Calculated properties

We ran r²SCAN+rVV10 on a wurtzite-phase AlN(0001) film with top and bottom TaC(110) electrodes shorted together (8 cation layers, mismatch taken up by straining the rock-salt TaC, abrupt interfaces, no domain walls) (remark: not checked against measurements; an electrode reconstructed) and found that its P<sub>z</sub>(mid-film structure) − P<sub>z</sub>(layered hexagonal) at zero field is 134.9 μC cm⁻², its mid-film electric displacement is 134.6 μC cm⁻² and its through-thickness strain in the middle of the film relative to bulk strained to the same in-plane lattice is 0.0 %.
We ran harmonic transition-state theory on optB88-vdW//rev-vdW-DF2 on the reaction TaCp2(NH)* → TaCp2N* + H* on N-terminated ε-TaN(10-11) (remark: the same calculation in rev-vdW-DF2 missed its lab check on barriers; an adsorbate's ring lies on the surface, and has nearly left its metal) and found that its log₁₀(k_−1/s⁻¹), reverse step, per site with θ = 1 for each reacting adsorbate, T = 300 °C is -6.5.
When anatase TiO<sub>2</sub> (I41/amd) doped with Cl on 3.12% of the O sites (1.8×10²¹ cm⁻³) (periodic neutral dopants, r2SCAN lattice of the undoped material, dopant site symmetry m, SOC not included) is calculated with LAK on r²SCAN geometries (remark: not checked against measurements), the number of conduction-band electrons per donor is 1.
When the recoil ejection of SiH from the surface of initially bare Si(111), with adatoms and rest atoms (2×2), then modified (added H: 1.3 per nm²) (kick along the outward normal to the group SiH as a whole, which has 3 Si-Si bonds to the surface and whose Si lies 1.49 Å below the highest atom, 1.54 nm² cell at 0 K, one trajectory after a recoil of 9.114 eV) is calculated with r²SCAN molecular dynamics, the highest force resisting detachment of SiH from the surface is 5.28 eV/Å, the Δz of SiH at F<sub>max</sub> is 1.14 Å, the polar emission angle of SiH on clearing the surface is 2 °, the E<sub>trans</sub>,∥(SiH) on clearing the surface is 0.00 eV, the internal kinetic energy E<sub>kin</sub>,int of SiH on clearing the surface is 0.01 eV and the kinetic energy in the slab upon escape of the SiH species is 0.51 eV.
When the reaction MoBr4* + H* → MoBr3* + HBr* on Si-terminated Mo3Si(110) precovered with 14.8 H per nm² (1.35 nm² cell) is calculated with optB88-vdW//rev-vdW-DF2 (remark: the same calculation in rev-vdW-DF2 missed its lab check on clean surfaces' barriers; the layer rearranges into a higher form than its reference, and a lower one may exist; an adsorbed state may be short-lived; the barrier may be too high, as the path starts above the reactants' lowest state), the E<sub>a</sub> relative to separately adsorbed reactants is 2.15 eV.
We ran RPBE on r²SCAN geometries on dissolved Ag in HfC (Fm-3m) (rich limits set by the pure elements or spontaneous vacancies, ignoring other compounds) (remark: not checked against measurements) and found that its activation energy for interstitial diffusion at equilibrium under Hf-rich conditions, referenced to the most stable site is 6.75 eV and its activation energy for interstitial diffusion at equilibrium under C-rich conditions, referenced to the most stable site is 5.63 eV.
We ran r²SCAN ΔSCF on HSE06 geometries on an O atom (bonded to 1 Si at 1.62 Å and 1 Ga at 1.82 Å with an angle of 125°; 2.7 Å from the defect's centre; 1.0 Å into the amorphous SiO2 from the interface at the Ga face (0001) of GaN) at an O vacancy (charge 0; 0.7 Å into the amorphous SiO2 from the interface at the Ga face (0001) of GaN) in a stack of SiO<sub>2</sub>/GaN stack with interfaces on the polar GaN faces (remark: atoms' shifts narrowly missed their lab check; one small model of the interface) and found that its core-level shift (CLS) of O 1s from its mean binding energy inside the pristine (defect-free) amorphous SiO<sub>2</sub> is -1.73 eV.
When a Zn atom (bonded to 4 O; 3.62 Å from the defect) at an O vacancy holding one H (charge +1; as H on metal; the missing O was bonded to 2 Ga and 1 Zn; nearest metals Zn at 1.9 Å, Ga at 2.0 Å, Ga at 3.1 Å, Zn at 3.3 Å and Zn at 3.5 Å) in amorphous Ga-Zn oxide (Ga:Zn = 1:1) is calculated with HSE06 on r²SCAN geometries (remark: such values missed their lab check; a learned potential made the glass), the ⁶⁷Zn quadrupole coupling C_Q (eQV_zz/h) is -15.0 MHz.
We ran optB88-vdW//rev-vdW-DF2 on the reaction SiH(CH3)3* → SiH(CH3)2* + CH3* on Ir(111) precovered with 2.5 Me-amd per nm² (1.61 nm² cell, Me-amd: N,N'-dimethylacetamidinate) (remark: the same calculation in rev-vdW-DF2 missed its lab check on clean surfaces' barriers) and found that its forward barrier E<sub>a</sub>,fwd, referenced to the adsorbed reactant is 2.03 eV and its E<sub>a</sub>,app (from the gas-phase reactant) is 1.24 eV.
When an O atom (bonded to 3 Ga; 3.89 Å from the defect) at interstitial H (charge +1; as a hydroxyl; nearest metals Ga at 2.4 Å, Ga at 2.5 Å, Ga at 2.5 Å, Ga at 2.6 Å and Ga at 3.0 Å) in a-Ga<sub>2</sub>O<sub>3</sub> is calculated with r²SCAN (remark: such values missed their lab check; a learned potential made the glass), the ¹⁷O NMR quadrupolar coupling parameter C_Q is 7.12 MHz and the electric-field-gradient (EFG) asymmetry η is 0.18.
We ran scalar-relativistic MP2 on an isolated pair of neutral Re and Tl atoms (lowest electronic state found, relative to the separate atoms) (remark: not checked against measurements; lacks spin-orbit coupling, which matters here; less sure, as one determinant describes the pair poorly) and found that its E<sub>int</sub> at R = 2.2 Å is 2.011 eV and its E<sub>int</sub> at R = 2.6 Å is -0.120 eV.
When Ga on Al's site next to a vacancy of Al in wurtzite AlN (P63mc) (charge -2, spin 1/2, about Cs symmetry, nucleus: Ga with 4 N at 1.91 to 1.95 Å, part of the defect, 1.92 Å from the atom with the most spin) is calculated with r²SCAN on HSE06 geometries (remark: the isotropic part lacks core polarization; in a test radical the isotropic part was over 25% off the all-electron value), the ⁶⁹Ga isotropic hyperfine coupling is -92.1 MHz and the ⁶⁹Ga anisotropic hyperfine parameter b (A∥ = a + 2b) is 3.19 MHz.
When Pca2_1 Hf<sub>0.5</sub>Zr<sub>0.5</sub>O<sub>2</sub>:(La,Gd) with 6.25% La and 6.25% Gd on the cation sublattice and 3.12% charge-compensating V_O on the O sublattice (cell and ions relaxed to zero stress, single Hf<sub>14</sub>Zr<sub>14</sub>La<sub>2</sub>Gd<sub>2</sub>O<sub>62</sub> SQS cell) is calculated with HSE06 on r²SCAN+rVV10 geometries (remark: not checked against measurements; 4f levels left out), the calculated E<sub>gap</sub> (counting any defect levels) is 5.3 eV.
We ran RPBE//r²SCAN+rVV10 on the reaction H(g) → H(surface) on H-terminated Ge(111) (one H per top Ge atom) with 6.4 H per nm² additionally adsorbed (1.25 nm² slab cell) (remark: r2SCAN+rVV10 missed its lab check on metals; a rebuilt layer, which a real surface needn't reach) and found that its mean ΔE<sub>rxn</sub> from zero up to this coverage is -2.03 eV.
When a Ge vacancy defect near the (001) Ge/HfO<sub>2</sub> interface (at a depth of 3.2 Å in the Ge from interface 1, between its upper (001) surface and HfO<sub>2</sub>, site bound to 4 Ge) is calculated with r²SCAN (remark: one site in one model; one charge is only metastable; includes a wider rearrangement of the stack; an unsure charge correction; the same calculation in HSE06 missed its lab check), the +4/+3 CTL with respect to the VBM of Ge is -0.29 eV, the +3/+2 CTL with respect to the VBM of Ge is -0.14 eV, the +2/+1 CTL with respect to the VBM of Ge is 0.42 eV and the +1/0 CTL with respect to the VBM of Ge is 0.53 eV.
When perfect-crystal IrAl (CsCl structure type) (stretched perpendicular to the (112) plane at 0 K, zero lateral and shear strain, smallest unit cell, which cannot slip, positive values tensile) is calculated with RPBE, the normal traction at 30% strain is 29.6 GPa, the normal traction at 33% strain is 29.5 GPa and the normal traction at 36% strain is 29.3 GPa.